- LaRh2Ge2 [I4/mmm]: r2SCAN energy of formation -0.97 eV/atom